{"compound": "In2Al2O3S3", "space_group": "R3", "system": "at 15 GPa", "method": "PBE", "cell length a [angstrom]": 5.612, "unit-cell parameter c [angstrom]": 14.59, "calculated density [g cm⁻³]": 5.355, "average nearest-neighbor distance ⟨dNN⟩ [angstrom]": 2.095, "minimum first-shell coordination distance d_min of In [angstrom]": 2.291, "d_max from In to its first coordination shell [angstrom]": 2.718}
{"compound": "FeCoB (iron cobalt boride)", "space_group": "#8", "system": "-0.8% [010] uniaxial strain", "method": "PBEsol", "cell length a [angstrom]": 7.087, "cell parameter along the b axis [angstrom]": 4.111, "unit-cell parameter c [angstrom]": 7.003, "calculated density [g cm⁻³]": 8.176, "average nearest-neighbor distance ⟨dNN⟩ [angstrom]": 2.092, "minimum first-shell coordination distance d_min of B [angstrom]": 2.028}
{"compound": "CuPt-ordered InGaSb2", "method": "PBE", "cell length a [angstrom]": 4.545, "unit-cell parameter c [angstrom]": 22.32, "calculated density [g cm⁻³]": 5.343, "average nearest-neighbor distance ⟨dNN⟩ [angstrom]": 2.740}
{"compound": "CrNbS4", "space_group": "P-6m2", "system": "+1% biaxial strain in the (0001) plane", "method": "rVV10", "remark": "doubtful", "cell length a [angstrom]": 3.269, "unit-cell parameter c [angstrom]": 12.08, "calculated density [g cm⁻³]": 4.058, "average nearest-neighbor distance ⟨dNN⟩ [angstrom]": 2.424, "minimum first-shell coordination distance d_min of Nb [angstrom]": 2.480, "d_max from Nb to its first coordination shell [angstrom]": 2.480}
{"compound": "InPbTe (indium lead telluride)", "space_group": "#166", "method": "rev-vdW-DF2", "cell length a [angstrom]": 4.541, "unit-cell parameter c [angstrom]": 38.63, "calculated density [g cm⁻³]": 6.494, "average nearest-neighbor distance ⟨dNN⟩ [angstrom]": 2.925}
{"compound": "ScNbO4 (scandium niobium oxide)", "space_group": "#115", "method": "r2SCAN", "cell length a [angstrom]": 3.496, "unit-cell parameter c [angstrom]": 5.201, "calculated density [g cm⁻³]": 5.274, "average nearest-neighbor distance ⟨dNN⟩ [angstrom]": 2.010}
{"compound": "GaSbP6", "space_group": "#160", "system": "-1% equibiaxial strain in (0001)", "method": "PBEsol", "cell length a [angstrom]": 7.194, "unit-cell parameter c [angstrom]": 9.960, "calculated density [g cm⁻³]": 4.210, "average nearest-neighbor distance ⟨dNN⟩ [angstrom]": 2.309, "minimum first-shell coordination distance d_min of Sb [angstrom]": 2.582, "d_max from Sb to its first coordination shell [angstrom]": 2.799}
{"compound": "chalcopyrite CdSnSb2", "system": "-0.75% equibiaxial strain in (001)", "method": "r2SCAN", "cell length a [angstrom]": 6.521, "unit-cell parameter c [angstrom]": 13.09, "calculated density [g cm⁻³]": 5.665, "average nearest-neighbor distance ⟨dNN⟩ [angstrom]": 2.823, "minimum first-shell coordination distance d_min of Cd [angstrom]": 2.819, "d_max from Cd to its first coordination shell [angstrom]": 2.819}